Simulation summary

Q: What does PET-OMAD-S (machine-learned potential) give for CaZrPt<sub>2</sub>Al (space group I-4m2)?
A: The formation energy is -0.92 eV/atom.

Task: estimate the HSE result for Hf<sub>2</sub>InB<sub>2</sub> (space group Cmmm).
Answer: formation energy -0.67 eV/atom

Q: What does GGA-PBEsol give for AuInSn (space group Pmn21)?
A: The formation energy is -0.15 eV/atom.

Task: estimate the LAK result for RbKO (space group F-43m).
Answer: formation energy -1.18 eV/atom

Q: What does MACE-MPA-0 (machine-learned potential) give for AuAlS<sub>2</sub> (space group R-3m)?
A: The formation energy is -0.71 eV/atom.

Task: estimate the LDA result for TlSeS (space group P21/c) (remark: doubtful: it includes the strain energy of another functional's geometry).
Answer: formation energy -0.04 eV/atom

Q: What does HSE give for Hg<sub>2</sub>Zn<sub>3</sub>Se<sub>2</sub>Te<sub>3</sub> (space group R3m)?
A: The formation energy is -0.52 eV/atom.

Q: What does GGA-PBEsol give for MgMnP (space group P4/nmm)?
A: The formation energy is -0.56 eV/atom.

Q: What does r2SCAN+SOC give for Hf<sub>3</sub>NbN<sub>4</sub> (space group I4/mmm) (remark: doubtful: it includes the strain energy of another functional's geometry)?
A: The formation energy is -1.69 eV/atom.

Q: What does GGA-PBEsol give for ScPd<sub>2</sub>Ag (space group P4/mmm)?
A: The formation energy is -0.71 eV/atom.

Task: estimate the LDA result for BaAuIn (space group P-6m2).
Answer: formation energy -0.63 eV/atom

Task: estimate the r²SCAN result for Ca3AsBr3 (space group Pm-3m).
Answer: formation energy -2.13 eV/atom

Q: What does HSE give for TlGa<sub>3</sub>Al<sub>2</sub>P<sub>6</sub> (space group P3m1)?
A: The formation energy is -0.43 eV/atom.

Q: What does r²SCAN give for Ge3Sn (space group P-6m2)?
A: The formation energy is 0.06 eV/atom.

Task: estimate the HSE result for NbTiCN (space group P-6m2) (remark: doubtful: it includes the strain energy of another functional's geometry).
Answer: formation energy -0.88 eV/atom

Task: estimate the HSE result for ScGaAl (space group P4/nmm) (remark: doubtful: it includes the strain energy of another functional's geometry).
Answer: formation energy -0.53 eV/atom